Computed values

r²SCAN+rVV10 run on Hf₂Ti₂C₃ [No. 12] finished: intermediate-to-maximum principal plasma frequency ratio = 0.78, fraction of incident solar radiation absorbed by a flat surface = 53 %, T_vis (daylight, 10 nm thick film) = 31 %, plasmonic quality factor −ε_1/ε_2 at 633 nm = 0.00, reflectance R at λ = 633 nm = 43 %, polarization contrast in reflectance at 633 nm = 6 points
r2SCAN run on La₄Mg₃Al [No. 166] finished: intermediate-to-maximum principal plasma frequency ratio = 1, fraction of incident solar radiation absorbed by a flat surface = 40 %, T_vis (daylight, 10 nm thick film) = 22 %, plasmonic quality factor −ε_1/ε_2 at 633 nm = 0.23, reflectance R at λ = 633 nm = 60 %, polarization contrast in reflectance at 633 nm = 1 points
r²SCAN+rVV10 run on MnFeGa₂ [No. 139] finished: intermediate-to-maximum principal plasma frequency ratio = 0.96, fraction of incident solar radiation absorbed by a flat surface = 46 %, T_vis (daylight, 10 nm thick film) = 23 %, plasmonic quality factor −ε_1/ε_2 at 633 nm = 0.00, reflectance R at λ = 633 nm = 48 %, polarization contrast in reflectance at 633 nm = 4 points
r2SCAN run on TaNiB [No. 63] finished: intermediate-to-maximum principal plasma frequency ratio = 0.92, fraction of incident solar radiation absorbed by a flat surface = 44 %, T_vis (daylight, 10 nm thick film) = 19 %, plasmonic quality factor −ε_1/ε_2 at 555 nm = 0.00, reflectance R at λ = 555 nm = 52 %, polarization contrast in reflectance at 555 nm = 8 points
r2SCAN run on SrSb₃O₆ [No. 148] (remark: only rough, in a semimetal) finished: intermediate-to-maximum principal plasma frequency ratio = 0.41
r²SCAN+rVV10 run on Ti3W2 [P42/mnm] finished: intermediate-to-maximum principal plasma frequency ratio = 0.95, fraction of incident solar radiation absorbed by a flat surface = 37 %, T_vis (daylight, 10 nm thick film) = 19 %, plasmonic quality factor −ε_1/ε_2 at 633 nm = 0.14, reflectance R at λ = 633 nm = 61 %, polarization contrast in reflectance at 633 nm = 3 points
r2SCAN run on MnVS₃ [No. 11] finished: intermediate-to-maximum principal plasma frequency ratio = 0.61, fraction of incident solar radiation absorbed by a flat surface = 63 %, T_vis (daylight, 10 nm thick film) = 45 %, plasmonic quality factor −ε_1/ε_2 at 633 nm = 0.00, reflectance R at λ = 633 nm = 34 %, polarization contrast in reflectance at 633 nm = 10 points
r²SCAN+rVV10 run on YCuIn [No. 189] finished: intermediate-to-maximum principal plasma frequency ratio = 0.45, fraction of incident solar radiation absorbed by a flat surface = 43 %, T_vis (daylight, 10 nm thick film) = 25 %, plasmonic quality factor −ε_1/ε_2 at 633 nm = 0.00, reflectance R at λ = 633 nm = 51 %, polarization contrast in reflectance at 633 nm = 9 points